Simulation summary

Ni4Ga3Ge (Im-3m)
functional: DFT (r2SCAN)
bulk modulus: 166 GPa

Sn2Ca3Se5 (No. 139)
functional: hybrid DFT (HSE06)
computed band gap: 0.4 eV

Ni13Dy3B2 (No. 191)
functional: DFT (r2SCAN)
shear modulus: 84 GPa
Young's modulus: 216 GPa

TcLiO4 (No. 2)
functional: DFT (r2SCAN)
shear modulus: 17 GPa
Young's modulus: 42 GPa

TaO5As (No. 15), neutral missing O atom, oxygen chemical potential at its upper limit
functional: DFT (r2SCAN)
defect formation energy: 2.3 eV

Ga12Sn5SiO30 (Amm2), (010) surface
functional: DFT (r2SCAN)
surface energy: 1.2 J/m²

Sc2CsAs2 (No. 139), face: (0 0 1)
functional: a learned potential, on slabs that it relaxed and DFT didn't
mean surface energy of the equilibrium shape, from slabs that a learned potential relaxed and DFT didn't: 0.53 J/m²
share of the equilibrium shape on its main form of face, from slabs that a learned potential relaxed and DFT didn't: 42 %
flatness of the equilibrium shape, from slabs that a learned potential relaxed and DFT didn't: 2.83
elongation of the equilibrium shape, from slabs that a learned potential relaxed and DFT didn't: 1
sphericity of the equilibrium shape, from slabs that a learned potential relaxed and DFT didn't: 0.78
share of the equilibrium shape on {001}, from slabs that a learned potential relaxed and DFT didn't: 40 %

CuAlO5As (No. 11)
functional: r²SCAN+U+rVV10
bulk modulus: 53 GPa

HgPt4La (10-10) surface (No. 186)
functional: DFT (r2SCAN)
work function: 3.8 eV

I-WCu2S4
functional: r²SCANh
volume: 22 Å³ per atom

GaNi2Si (No. 225)
functional: DFT (r2SCAN)
bulk modulus: 189 GPa

YRhGe2 (Cmcm)
functional: DFT (r2SCAN)
volume: 19 Å³ per atom

ordered NaBa1.5Ca2.5B3N6 (10-1) surface (No. 2)
functional: DFT (r2SCAN)
surface energy: 1.0 J/m²

ZrAgCsTe2S (21-1) surface (No. 11)
functional: r²SCAN+rVV10
surface energy: 0.4 J/m²

BeCd2O3 (No. 36)
functional: hybrid DFT (HSE06)
energy of formation: -1.6 eV per atom

Bi2Ba5O2 (110) surface (No. 123)
functional: r²SCAN+rVV10
surface energy: 0.6 J/m²

AgInTe2 (P-4m2)
functional: r²SCAN+rVV10
shear modulus: 13 GPa
Young's modulus: 37 GPa

AuIn2AlAs2Te2 (P-4m2)
functional: r²SCAN+rVV10
energy of formation: -0.3 eV per atom

Mg19Cs2Te20 (No. 115)
functional: r²SCAN+rVV10
volume: 34 Å³ per atom

Heusler AlZrCo2 (331) surface
functional: DFT (r2SCAN)
surface energy: 2.4 J/m²

BeCd2MgS4 (No. 82)
functional: r²SCAN+rVV10
energy of formation: -1.1 eV per atom

NbK3TeS3 (No. 6)
functional: an optimally tuned hybrid (PBE-based)
tuned share of exact exchange at short range: 26.2 %
spread of the Wannier function that it's tuned on: 3.25 Å²

NaMoO3 (Pnma)
functional: DFT (r2SCAN)
volume: 11 Å³ per atom

Ac11Cr4ThN20 (P4)
functional: DFT (r2SCAN)
surface energy of the lowest termination of the easiest face: 1.05 J/m²

In12FeGdSe21 (011) surface (No. 1)
functional: r²SCAN+rVV10
surface energy: 0.4 J/m²

Mo3W3TaCuS14 (No. 146)
functional: r²SCAN+rVV10
density: 6.39 g/cm³
energy above competing phases: 5 meV/atom
cohesive energy: 5.44 eV/atom

Zr5Si3C (P63/mcm), (10-11) surface
functional: DFT (r2SCAN)
work function: 3.3 eV

NbBiK2O6 (No. 225)
functional: hybrid DFT (HSE06)
computed band gap: 1.9 eV

MnCa4Si3 (No. 140)
functional: DFT (r2SCAN)
volume: 24 Å³ per atom

SnSr2 (No. 189)
functional: r²SCAN+rVV10
density: 4.27 g/cm³
energy above competing phases: 35 meV/atom
cohesive energy: 3.17 eV/atom
experiment: SnSr2 (NiSiTi type, Pnma): density = 4.29 g/cm³ (X-ray diffraction)

ilmenite NbNaO3
functional: derived from the study of a defect (r²SCAN, against HSE06's band edges), and from the study of self-trapping (r²SCAN, with the carrier's self-interaction removed)
cost of replacing a hole by a proton: -1.54 eV

SnHfO4 (No. 13)
functional: hybrid DFT (HSE06)
volume: 12 Å³ per atom